DFT results

[r2SCAN] Ba2Au4AgGa3 [P-4m2, no. 115], Al substitutional on Ga (Al_Ga) (4-fold site), 1 out of 12: lattice parameter a = 4.704 angstrom, cell parameter along the c axis = 10.53 angstrom, mean distance between the dopant and its 4 nearest neighbours = 2.699 angstrom, change in cell volume per atom = -0.003 %